Simulation summary

ωB97M-V/SMD//B3LYP-D4 predicts that the second intermediate in the aqueous cleavage of the Ge-N bond of Ge(OH)3-NHGe(OH)3 (a cluster model of the oxidised surface of a nitride of Ge) by water (3 further explicit waters, in pure water, associative path; at this point: adduct) has a Wiberg bond order between the central Ge and the leaving N of 0.42, an IAO partial charge of the central Ge of 1.71 e and a q$_{IAO}$(leaving N) of -0.88 e.
ωB97M-V/SMD//B3LYP-D4 gives the second intermediate in the aqueous cleavage of the Ge-N bond of Ge(OH)3-NH2 (a cluster model of the oxidised surface of a nitride of Ge) by H2O2 (keeping its O-O bond) (3 further explicit waters, etchant at 1 mol/L, associative path; at this point: adduct) a Wiberg bond order between the central Ge and the leaving N of 0.47, an IAO partial charge of the central Ge of 1.67 e and a q$_{IAO}$(leaving N) of -0.75 e.
ωB97M-V/SMD//B3LYP-D4 gives the third intermediate in the aqueous cleavage of the Ge-N bond of Ge(OH)3-NH2 (a cluster model of the oxidised surface of a nitride of Ge) by H2O2 (keeping its O-O bond) (3 further explicit waters, etchant at 1 mol/L, associative path; at this point: adduct) a Wiberg bond order between the central Ge and the leaving N of 0.46, an IAO partial charge of the central Ge of 1.65 e and a q$_{IAO}$(leaving N) of -0.74 e.
ωB97M-V/SMD//B3LYP-D4 predicts that the second intermediate in the aqueous cleavage of the Ge-N bond of Ge(OH)3-NHGeH3 (a cluster model of germanium oxynitride) by OH⁻ (3 further explicit waters, etchant at 1 mol/L, associative path; at this point: adduct) has a Wiberg bond order between the central Ge and the leaving N of 0.45, an IAO partial charge of the central Ge of 1.68 e and a q$_{IAO}$(leaving N) of -0.86 e.